| Crystal | Case | Functional | Remark | Mean QTAIM (Bader) atomic charge of added N bonded to 3 Ru [e] | d_N-Ru (avg.), added N bound to 3 Ru [angstrom] |
|---|---|---|---|---|---|
| initially unpassivated ruthenium (101̄0) surface with nitrogen adsorbed to an areal density of 6.5 atoms/nm² | 0.92 nm² cell | r2SCAN+rVV10 | r2SCAN+rVV10's magnetism here may be an artefact | -0.86 | 1.927 |